At the r²SCAN+rVV10//rev-vdW-DF2 level, WOCl₄(ads) → WOCl₃(ads) + Cl(ads) on tetragonal WSi₂(112) (Si termination, Si precoverage 14.5 nm⁻²) (1.24 nm² cell) (remark: the same calculation in rev-vdW-DF2 missed its lab check on clean surfaces' barriers; the surface itself rearranges; the layer rearranges into a lower form than its reference; the search may have missed a lower arrangement of the layer; the barrier may be too low, as DFT didn't follow the whole path) shows a transition-state energy relative to the adsorbed reactant of 0.17 eV and a reverse barrier height, Eb,rev, from products at infinite separation on the surface of 1.40 eV.

According to ωB97M-V//ωB97X-D3(BJ), gaseous Co(CF3)(CO)2 (name: dicarbonyl(trifluoromethyl)cobalt) (remark: not checked against measurements; a ground state's spin is unsure) has an adiabatic ionization energy of 7.94 eV.